First-principles data

[r²SCAN] orthorhombic Ca₂Al₃Si₄ (space group Cmc2₁), (001) surface, terminated by a half layer of Ca over Al and, on the other side, terminated by a half layer of Ca over 2 Si: mean surface energy = 0.79 J/m², mean tensile surface stress averaged over directions = 1.2 N/m